Computed values

1. PtNi3S6 (R3, No. 146): PBEsol+SOC density of states within about 0.2 eV of the Fermi level 0.567 states/eV per atom